- LiZrNiIn in F-43m: the study of doping limits (r2SCAN, against HSE06's band edges) p-type pinning energy relative to the VBM -0.26 eV, n-type Fermi-level limit below E_C 0.09 eV
- Pm₄O₅Se in P-3m1: the study of doping limits (r2SCAN, against HSE06's band edges) p-type pinning energy relative to the VBM -0.24 eV, n-type Fermi-level limit below E_C -0.42 eV
- CsZnP in P6₃/mmc: the study of doping limits (r2SCAN, against HSE06's band edges) p-type pinning energy relative to the VBM -0.42 eV, n-type Fermi-level limit below E_C -0.53 eV
- mercury indium selenide (HgIn₂Se₄) in Fd-3m: the study of doping limits (r2SCAN+rVV10, against HSE06's band edges) p-type pinning energy relative to the VBM 0.78 eV, n-type Fermi-level limit below E_C -1.12 eV
- MgBe₄Se₅ in I-4: the study of doping limits (r2SCAN+rVV10, against HSE06's band edges) p-type pinning energy relative to the VBM -0.34 eV, n-type Fermi-level limit below E_C 0.59 eV
- Ge₅Nb₁₂SiTe₂₄ in P-1: the study of doping limits (r2SCAN+rVV10, against HSE06's band edges) p-type pinning energy relative to the VBM -1.10 eV, n-type Fermi-level limit below E_C -0.62 eV
- HfS2 in R-3m: the study of doping limits (r2SCAN+rVV10, against HSE06's band edges) p-type pinning energy relative to the VBM 0.70 eV, n-type Fermi-level limit below E_C -1.23 eV
- MgAl2Te4 in Pna21: the study of doping limits (r2SCAN+rVV10, against HSE06's band edges) p-type pinning energy relative to the VBM 0.67 eV, n-type Fermi-level limit below E_C 0.61 eV, doping limit (lesser of n-type and p-type) 0.61 eV
- CaAg₂TiO₄ in C2/c: the study of doping limits (r2SCAN, against HSE06's band edges) p-type pinning energy relative to the VBM 0.29 eV, n-type Fermi-level limit below E_C 1.40 eV
- Ba₂Ga₂Se₅ in Pbca: the study of doping limits (r2SCAN+rVV10, against HSE06's band edges) p-type pinning energy relative to the VBM -0.18 eV, n-type Fermi-level limit below E_C 0.34 eV, larger of the doping-limit offsets E_C − E_lim(n) and E_lim(p) − E_V 0.34 eV
- sodium antimonite (NaSbO₂) in C2/c: the study of doping limits (r2SCAN+rVV10, against HSE06's band edges) p-type pinning energy relative to the VBM 0.97 eV, n-type Fermi-level limit below E_C 0.27 eV, doping limit (lesser of n-type and p-type) 0.27 eV
- CuSc5O8 in F-43m: the study of doping limits (r2SCAN, against HSE06's band edges) p-type pinning energy relative to the VBM 0.15 eV, n-type Fermi-level limit below E_C 2.02 eV